{"compound": "BeCu₂Br₂Cl₂", "space_group": "Fmm2", "method": "GFN1-xTB (tight binding)", "shear modulus (Hill average) [GPa]": 10.17, "Young's modulus (Hill average) [GPa]": 27.31, "highest zone-centre vibration of the computed cell [cm⁻¹]": 535.8, "energy of mixing from BeCu2Cl4 and BeCu2Br4 in the I-42m structure [meV/atom]": -7.992, "Poisson's ratio (Hill average)": 0.343, "longitudinal speed of sound in a polycrystal [km/s]": 3.372}
{"compound": "KLiCdS₂", "space_group": "I4̄m2", "method": "PET-MAD-S 1.6 (machine-learned potential)", "shear modulus (Hill average) [GPa]": 8.40, "Young's modulus (Hill average) [GPa]": 22.82, "elastic constant C11 [GPa]": 65.57, "elastic constant C12 [GPa]": 6.88, "elastic constant C13 [GPa]": 12.49, "elastic constant C33 [GPa]": 47.66}
{"compound": "ZnGaAsO", "space_group": "Pca2₁", "method": "SevenNet-l3i5 (machine-learned potential)", "shear modulus (Hill average) [GPa]": 24.45, "Young's modulus (Hill average) [GPa]": 65.87, "Poisson's ratio (Hill average)": 0.347, "longitudinal speed of sound in a polycrystal [km/s]": 4.391, "transverse speed of sound in a polycrystal [km/s]": 2.126, "elastic Debye temperature [K]": 274.8}
{"compound": "GaAl3N3P", "space_group": "Amm2", "method": "PET-OMat-S+D3(BJ) (machine-learned potential)", "shear modulus (Hill average) [GPa]": 79.32, "Young's modulus (Hill average) [GPa]": 201.4, "Poisson's ratio (Hill average)": 0.270, "Vickers hardness (empirical estimate) [GPa]": 11.98, "longitudinal speed of sound in a polycrystal [km/s]": 8.289, "transverse speed of sound in a polycrystal [km/s]": 4.655}
{"compound": "LaTiC", "space_group": "Pmmn", "method": "PET-OMat-S (machine-learned potential)", "shear modulus (Hill average) [GPa]": 38.33, "Young's modulus (Hill average) [GPa]": 91.93, "Poisson's ratio (Hill average)": 0.199, "longitudinal speed of sound in a polycrystal [km/s]": 4.424, "transverse speed of sound in a polycrystal [km/s]": 2.712, "elastic Debye temperature [K]": 322.5}
{"compound": "NbNi2", "space_group": "Immm", "method": "PET-OMat-S (machine-learned potential)", "shear modulus (Hill average) [GPa]": 59.40, "Young's modulus (Hill average) [GPa]": 161.1, "Poisson's ratio (Hill average)": 0.356, "longitudinal speed of sound in a polycrystal [km/s]": 5.480, "transverse speed of sound in a polycrystal [km/s]": 2.592, "elastic Debye temperature [K]": 367.7}
{"compound": "CrGeF₆", "space_group": "R3̄", "method": "PBEsol", "shear modulus (Hill average) [GPa]": 15.82, "Young's modulus (Hill average) [GPa]": 37.17, "largest spin moment on one atom [μB]": 3.193, "Poisson's ratio (Hill average)": 0.175, "longitudinal speed of sound in a polycrystal [km/s]": 3.307, "transverse speed of sound in a polycrystal [km/s]": 2.076}
{"compound": "Cs₃AgBr₄", "space_group": "Pm3̄m", "method": "PET-OMAD-S (machine-learned potential)", "shear modulus (Hill average) [GPa]": 6.26, "Young's modulus (Hill average) [GPa]": 16.61, "highest zone-centre vibration of the computed cell [cm⁻¹]": 108.0, "Poisson's ratio (Hill average)": 0.327, "longitudinal speed of sound in a polycrystal [km/s]": 2.412, "transverse speed of sound in a polycrystal [km/s]": 1.223}
{"compound": "CaPtO3", "space_group": "Cmcm", "method": "PBEsol", "shear modulus (Hill average) [GPa]": 75.20, "Young's modulus (Hill average) [GPa]": 196.0, "Poisson's ratio (Hill average)": 0.303, "longitudinal speed of sound in a polycrystal [km/s]": 5.665, "transverse speed of sound in a polycrystal [km/s]": 3.010, "elastic Debye temperature [K]": 445.9}
{"compound": "In₂GaPAs₂", "space_group": "I4̄m2", "method": "PET-MAD-S 1.6 (machine-learned potential)", "shear modulus (Hill average) [GPa]": 31.11, "Young's modulus (Hill average) [GPa]": 79.63, "elastic constant C11 [GPa]": 107.3, "elastic constant C12 [GPa]": 25.21, "elastic constant C13 [GPa]": 47.31, "elastic constant C33 [GPa]": 88.79}
{"compound": "TiRu₂CN₂", "space_group": "P3̄m1", "method": "PET-OMAD-S (machine-learned potential)", "shear modulus (Hill average) [GPa]": 110.8, "Young's modulus (Hill average) [GPa]": 292.7, "elastic constant C11 [GPa]": 499.4, "elastic constant C12 [GPa]": 213.7, "elastic constant C13 [GPa]": 182.2, "elastic constant C33 [GPa]": 346.0}
{"compound": "Sn6As5P", "space_group": "Cm", "method": "rVV10", "shear modulus (Hill average) [GPa]": 19.60, "Young's modulus (Hill average) [GPa]": 49.15, "highest zone-centre vibration of the computed cell [cm⁻¹]": 268.6, "energy of mixing from SnP and SnAs in the C2/m structure [meV/atom]": 2.349, "Poisson's ratio (Hill average)": 0.254}
{"compound": "TiPtCoAl", "space_group": "F4̄3m", "method": "PET-OMat-S (machine-learned potential)", "remark": "not the ground state", "shear modulus (Hill average) [GPa]": 67.43, "Young's modulus (Hill average) [GPa]": 178.9, "elastic constant C11 [GPa]": 224.1, "elastic constant C12 [GPa]": 146.3, "elastic constant C44 [GPa]": 97.40, "Poisson's ratio (Hill average)": 0.327}
{"compound": "W3Cr5", "space_group": "P4/mmm", "method": "PET-OMat-S (machine-learned potential)", "shear modulus (Hill average) [GPa]": 115.7, "Young's modulus (Hill average) [GPa]": 301.3, "elastic constant C11 [GPa]": 448.6, "elastic constant C12 [GPa]": 147.3, "elastic constant C13 [GPa]": 158.5, "elastic constant C33 [GPa]": 452.4}
{"compound": "Nb2TaMo", "space_group": "Cmm2", "method": "MACE-MPA-0 (machine-learned potential)", "shear modulus (Hill average) [GPa]": 42.82, "Young's modulus (Hill average) [GPa]": 120.2, "Poisson's ratio (Hill average)": 0.404, "longitudinal speed of sound in a polycrystal [km/s]": 4.938, "transverse speed of sound in a polycrystal [km/s]": 1.981, "elastic Debye temperature [K]": 256.8}
{"compound": "LiLaPtSn", "space_group": "F4̄3m", "method": "PET-OMAD-S (machine-learned potential)", "shear modulus (Hill average) [GPa]": 21.86, "Young's modulus (Hill average) [GPa]": 60.43, "elastic constant C11 [GPa]": 116.5, "elastic constant C12 [GPa]": 70.06, "elastic constant C44 [GPa]": 20.99, "Poisson's ratio (Hill average)": 0.382}
{"compound": "Ti₄WNi₃", "space_group": "P4/mmm", "method": "EAM (force field)", "remark": "doubtful: it relaxed to a cell whose proportions differ from the given one's by over 8%", "shear modulus (Hill average) [GPa]": 55.57, "Young's modulus (Hill average) [GPa]": 147.8, "elastic constant C11 [GPa]": 184.7, "elastic constant C12 [GPa]": 126.1, "elastic constant C13 [GPa]": 128.0, "elastic constant C33 [GPa]": 168.2}
{"compound": "TaNbAg₃", "space_group": "Cmcm", "method": "PBEsol", "shear modulus (Hill average) [GPa]": 38.37, "Young's modulus (Hill average) [GPa]": 106.6, "Poisson's ratio (Hill average)": 0.389, "longitudinal speed of sound in a polycrystal [km/s]": 4.226, "transverse speed of sound in a polycrystal [km/s]": 1.802, "elastic Debye temperature [K]": 236.8}
{"compound": "TiNbRu₄Al₂", "space_group": "P4/mmm", "method": "PET-OMAD-S (machine-learned potential)", "shear modulus (Hill average) [GPa]": 111.8, "Young's modulus (Hill average) [GPa]": 285.8, "elastic constant C11 [GPa]": 362.1, "elastic constant C12 [GPa]": 149.0, "elastic constant C13 [GPa]": 133.0, "elastic constant C33 [GPa]": 380.1}
{"compound": "Ti₄N₂PAs", "space_group": "P6̄m2", "method": "MACE-MPA-0 (machine-learned potential)", "shear modulus (Hill average) [GPa]": 114.2, "Young's modulus (Hill average) [GPa]": 290.4, "elastic constant C11 [GPa]": 333.6, "elastic constant C12 [GPa]": 139.9, "elastic constant C13 [GPa]": 162.5, "elastic constant C33 [GPa]": 308.9}
{"compound": "Zr4CN3", "space_group": "Amm2", "method": "SevenNet-l3i5 (machine-learned potential)", "shear modulus (Hill average) [GPa]": 60.22, "Young's modulus (Hill average) [GPa]": 166.6, "Poisson's ratio (Hill average)": 0.383, "longitudinal speed of sound in a polycrystal [km/s]": 6.900, "transverse speed of sound in a polycrystal [km/s]": 3.004, "elastic Debye temperature [K]": 429.3}
{"compound": "In₆PAs₂Sb₃", "space_group": "P3m1", "method": "PET-MAD-S 1.6 (machine-learned potential)", "shear modulus (Hill average) [GPa]": 22.49, "Young's modulus (Hill average) [GPa]": 58.56, "elastic constant C11 [GPa]": 82.56, "elastic constant C12 [GPa]": 33.35, "elastic constant C13 [GPa]": 29.87, "elastic constant C33 [GPa]": 92.65}
{"compound": "MgZr₆Al", "space_group": "P4/mmm", "method": "PET-OMat-S (machine-learned potential)", "shear modulus (Hill average) [GPa]": 43.35, "Young's modulus (Hill average) [GPa]": 111.1, "elastic constant C11 [GPa]": 128.2, "elastic constant C12 [GPa]": 61.33, "elastic constant C13 [GPa]": 64.78, "elastic constant C33 [GPa]": 123.1}
{"compound": "VRuNiAu", "space_group": "Pmmm", "method": "PET-OMat-S (machine-learned potential)", "shear modulus (Hill average) [GPa]": 101.8, "Young's modulus (Hill average) [GPa]": 261.9, "Poisson's ratio (Hill average)": 0.286, "longitudinal speed of sound in a polycrystal [km/s]": 5.244, "transverse speed of sound in a polycrystal [km/s]": 2.872, "elastic Debye temperature [K]": 398.4}
{"compound": "Zr₂Ni₂AlSb", "space_group": "I4̄2d", "method": "PET-OMat-S (machine-learned potential)", "shear modulus (Hill average) [GPa]": 72.15, "Young's modulus (Hill average) [GPa]": 180.9, "elastic constant C11 [GPa]": 240.1, "elastic constant C12 [GPa]": 65.60, "elastic constant C13 [GPa]": 63.35, "elastic constant C33 [GPa]": 235.0}
{"compound": "TiRh₂In", "space_group": "P4/mmm", "method": "PET-MAD-S 1.6 (machine-learned potential)", "remark": "doubtful: it relaxed to a cell whose proportions differ from the given one's by over 8%", "shear modulus (Hill average) [GPa]": 47.15, "Young's modulus (Hill average) [GPa]": 129.2, "elastic constant C11 [GPa]": 211.9, "elastic constant C12 [GPa]": 154.3, "elastic constant C13 [GPa]": 143.1, "elastic constant C33 [GPa]": 189.4}
{"compound": "Ba2AlBiO6", "space_group": "Fm-3m", "method": "MACE-MPA-0+D3(BJ) (machine-learned potential)", "shear modulus (Hill average) [GPa]": 75.60, "Young's modulus (Hill average) [GPa]": 189.9, "elastic constant C11 [GPa]": 205.6, "elastic constant C12 [GPa]": 92.01, "elastic constant C44 [GPa]": 91.56, "Poisson's ratio (Hill average)": 0.256}
{"compound": "Nb₂AlN", "space_group": "P6₃/mmc", "method": "PET-OMat-S (machine-learned potential)", "shear modulus (Hill average) [GPa]": 79.36, "Young's modulus (Hill average) [GPa]": 208.0, "elastic constant C11 [GPa]": 237.6, "elastic constant C12 [GPa]": 127.4, "elastic constant C13 [GPa]": 160.6, "elastic constant C33 [GPa]": 302.3}
{"compound": "Rb2LuGaBr5Cl", "space_group": "P1", "method": "r2SCAN", "remark": "doubtful: the cell is unstable against strain in DFT", "shear modulus (Hill average) [GPa]": 5.85, "Young's modulus (Hill average) [GPa]": 15.78, "Poisson's ratio (Hill average)": 0.350, "longitudinal speed of sound in a polycrystal [km/s]": 2.512, "transverse speed of sound in a polycrystal [km/s]": 1.207, "elastic Debye temperature [K]": 123.3}
{"compound": "Sr2RuN2", "space_group": "I4/mmm", "method": "MACE-MPA-0 (machine-learned potential)", "shear modulus (Hill average) [GPa]": 31.64, "Young's modulus (Hill average) [GPa]": 81.07, "elastic constant C11 [GPa]": 89.03, "elastic constant C12 [GPa]": 42.42, "elastic constant C13 [GPa]": 34.98, "elastic constant C33 [GPa]": 168.3}
{"compound": "BaSrPd₂Si₂Ge₄", "space_group": "Amm2", "method": "SevenNet-0 (machine-learned potential)", "shear modulus (Hill average) [GPa]": 15.78, "Young's modulus (Hill average) [GPa]": 44.20, "highest zone-centre vibration of the computed cell [cm⁻¹]": 318.9, "energy of mixing from BaPdSiGe2 and SrPdSiGe2 in the I4mm structure [meV/atom]": 1.269, "Poisson's ratio (Hill average)": 0.401, "longitudinal speed of sound in a polycrystal [km/s]": 3.908}
{"compound": "TaNb₂Co₆Cu₃", "space_group": "Immm", "method": "PET-OMat-S (machine-learned potential)", "shear modulus (Hill average) [GPa]": 54.91, "Young's modulus (Hill average) [GPa]": 151.2, "highest zone-centre vibration of the computed cell [cm⁻¹]": 255.2, "energy of mixing from NbCo2Cu and TaCo2Cu in the Fm-3m structure [meV/atom]": -0.232, "Poisson's ratio (Hill average)": 0.377, "longitudinal speed of sound in a polycrystal [km/s]": 5.254}